Calculated properties

Bi1 F6 Tl3 (Fm-3m) (at a pressure of 2 GPa) was studied in PBE, where its hole mass (harmonic mean over directions) equals 0.363 m_e.